{"compound": "a-SiO2 surface at a coverage of 4.1 F nm⁻²", "system": "etch step (*O)2SiF2 + HF(g) + H2O(g) → (*O)SiF3 + *OH + H2O(g) (HF breaking the Si-O back bond, with H2O as the proton's relay; once the site has reacted with 1 HF), at the Si that starts bonded to F at 1.56, F at 1.57, O at 1.60 and O at 1.60 Å, whose 1.60 Å bond breaks, 1.45 nm² cell", "method": "RPBE//r²SCAN+rVV10", "remark": "r2SCAN+rVV10 missed its lab check on barriers; a barrierless path may exist; a higher saddle may lie on the way; one patch of a glass that a learned potential made; one site of one small amorphous model; the saddle covers only a later part of the step; the surface is metastable, as it has a lower form", "activation barrier (from the adsorbed state) [eV]": 0.56, "transition-state energy (relative to the separated reactants) [eV]": 0.34, "overall barrier (largest rise from any state to a later one, desorption included) [eV]": 0.56}
{"compound": "wurtzite aluminum nitride", "system": "Ru_Al defect, charge -2, spin 3/2, about C3v symmetry, nucleus: Al with 4 N at 1.88 to 1.89 Å, 5.23 Å from the atom with the most spin", "method": "DD-PBE0 on HSE06 geometries", "remark": "the isotropic part lacks core polarization", "isotropic ²⁷Al hyperfine coupling a [MHz]": 2.18, "axial ²⁷Al hyperfine coupling b (A∥ = a + 2b) [MHz]": 0.26}
{"compound": "β-Si3N4(0001) with 6.0 NH2 and 6.0 NH per nm²", "system": "etch step (*N)2(*NH)Si(NH2) + HF(g) + H2O(g) → (*N)(*NH)SiF(NH2) + *NH + H2O(g) (HF breaking the Si-N back bond (to *N), with H2O as the proton's relay), 1.50 nm² cell", "method": "transition-state theory on ωB97M-V//r²SCAN+rVV10 with a CCSD(T) cluster correction", "remark": "r2SCAN+rVV10 missed its lab check on barriers", "log10 of the rate constant of crossing the barrier in s⁻¹ (from the adsorbed state, 25 °C)": -28.9, "log10 of the rate constant of crossing the barrier in s⁻¹ (from the adsorbed state, 250 °C)": -11.0, "log10 of the rate constant of crossing the barrier in s⁻¹ (from the adsorbed state, 600 °C)": -1.5}
{"compound": "polar Pca2_1 ZrO2(001) slab between the (110) faces of two tungsten electrodes shorted together", "system": "8 cation planes thick, bcc W strained to fit the film, abrupt single-domain model, polarization counted from cubic fluorite, with 1/2 O added and 1/2 H added for each outermost cation at its top interface, polarized toward the top interface", "method": "r²SCAN+rVV10", "remark": "not checked against measurements; includes any change in the interface's reconstruction", "energy change from the stoichiometric interface (relative to O2 and H2 at 0 K, uncorrected) [eV per OH added]": -4.52}
{"compound": "zinc blende boron nitride", "system": "Ga interstitial migration, path: the lowest for long-range travel, charge +1", "method": "DFT-PBEsol", "remark": "a rival form or path lies close; not checked against measurements", "migration volume (positive if pressure raises the barrier) [Å³]": 0.1, "slope of the migration barrier with tensile biaxial strain in the (001) plane (minimum over orientations) [meV/%]": -76, "slope of the migration barrier with tensile biaxial strain in the (001) plane (maximum over orientations) [meV/%]": 114, "slope of the migration barrier with tensile strain under uniaxial stress along [110] (minimum over orientations) [meV/%]": -291, "slope of the migration barrier with tensile strain under uniaxial stress along [110] (maximum over orientations) [meV/%]": 238}
{"compound": "nitrogen vacancy near the SiO2/GaN(1-100) interface", "system": "3.3 Å into the GaN from interface 1, at a site bonded to 4 Ga", "method": "DFT-HSE06", "remark": "one site in one model", "net spin moment (charge state -1) [μB]": 0.00, "shortest distance across the vacancy, Ga-Ga (charge state -1) [Å]": 2.72}
{"compound": "zinc telluride", "space_group": "F-43m", "system": "Mn_i defect", "method": "DD-RSH-CAM", "remark": "a lower state may be missing; the guest may have taken a host atom's site; a charge may not be stable; this method missed its lab check on levels", "zero phonon line (hole capture at charge +1) [eV]": 1.54, "relaxation energy (hole capture at charge +1) [eV]": 1.03}
{"compound": "diffusion of the Ti self-interstitial along the coincidence interface of C54 TiSi2(001) with bcc Ta(110)", "system": "matched at 6:15 surface cells, rotated by 10.7°, Ta strained by 1.6% and 0.2%, with a the shortest axis and c the longest", "method": "RPBE", "remark": "the same calculation in r2SCAN missed its lab check; an idealized interface; a path might leave an antisite behind", "migration barrier in the easiest direction minus the bulk's, plus the segregation energy [eV]": -1.38}